When NiAl2O4 [I-42d] (plane: (0 0 1), along: 1 0 0) is calculated with DFT-r2SCAN, the ideal shear strength of the (001) planes along a is 27.7 GPa and the shear strain at the peak stress is 22 %.
We ran DFT-r2SCAN on Ta12O11 [P4/mmm] (plane: (0 0 1), along: 1 0 0) and found that its ideal shear strength of the (001) planes along a is 31.1 GPa and its shear strain at the peak stress is 26 %.
When Ni2GaAl3O8 [P4122] (plane: (0 0 1), along: 1 0 0) is calculated with DFT-r2SCAN, the ideal shear strength of the (001) planes along a is 30.3 GPa and the shear strain at the peak stress is 24 %.
We ran DFT-r2SCAN on rutile TaO2 [P42/mnm] (plane: (0 0 1), along: 1 0 0) and found that its ideal shear strength of the (001) planes along a is 17.9 GPa and its shear strain at the peak stress is 18 %.
We ran DFT-r2SCAN on Nb2B [I4/mcm] (plane: (0 0 1), along: 1 0 0) and found that its ideal shear strength of the (001) planes along a is 27.2 GPa and its shear strain at the peak stress is 30 %.
When Si4C4HF [P3m1] (plane: (0 0 1), along: 1 0 0) is calculated with DFT-r2SCAN, the ideal shear strength of the (001) planes along a is 0.2 GPa and the shear strain at the peak stress is 3 %.
When IrO2 [P42/mnm] (plane: (0 0 1), along: 1 0 0) is calculated with DFT-r2SCAN, the ideal shear strength of the (001) planes along a is 38.6 GPa and the shear strain at the peak stress is 35 %.